Computed values

HSEsol run on wurtzite ZnO (P63mc, #186), oxygen–zinc divacancy (Va_O–Va_Zn), energetically preferred configuration in each charge state (remark: not checked against measurements) finished: lowest principal value of the elastic dipole (positive if it expands the crystal) (charge +1, Fermi level at the valence band top) = 8.7 eV, middle principal value of the elastic dipole (positive if it expands the crystal) (charge +1, Fermi level at the valence band top) = 10.0 eV, highest principal value of the elastic dipole (positive if it expands the crystal) (charge +1, Fermi level at the valence band top) = 11.6 eV